Calculated properties

Within transition-state theory on optB88-vdW//r2SCAN+rVV10 (no better than guessing on published processes), the initial uptake of PH3 with no inhibitor on bare Si(100) in the p(2×2) buckled-dimer reconstruction relative to OH-terminated amorphous HfO2 (6.7 groups/nm²) (gas-phase precursor at a pressure of 10 Pa) (remark: r2SCAN+rVV10 missed its lab check on sticking probabilities; first steps on ideal surfaces, not a film's selectivity; one patch of a glass that a learned potential made; the limits are for a further step that takes 1 s or no time; this approach missed its lab check on selectivity; uptake on HfO2 may be too low; uptake on bare Si may be too low) is found to have a lower limit of log10 of the uptake rate on bare Si over that on HfO2 (400 °C) of 4.4, a lower limit of log10 of the uptake rate on bare Si over that on HfO2 (500 °C) of 2.2, a lower limit of log10 of the uptake rate on bare Si over that on HfO2 (600 °C) of 0.5, a upper limit of log10 of the uptake rate on bare Si over that on HfO2 (400 °C) of 17.7, a upper limit of log10 of the uptake rate on bare Si over that on HfO2 (500 °C) of 15.7 and a upper limit of log10 of the uptake rate on bare Si over that on HfO2 (600 °C) of 14.2.